Computed values

Within r²SCAN, on the structure from r²SCAN+rVV10, RbSbAs (space group C2/m) is found to have a high-frequency dielectric constant calculated with r2SCAN of 7.73.
Within r²SCAN, on the structure from r²SCAN, AlNbMoO7 (space group R3) is found to have a high-frequency dielectric constant calculated with r2SCAN of 2.86.